DFT results

According to HSE06@PBE, LuAgSe2 (P2_12_12_1, #19) has a calculated smallest direct gap of 2.196 eV.
According to DFT-HSE06, ZrSi2O6 (C222) has a calculated smallest direct gap of 6.979 eV.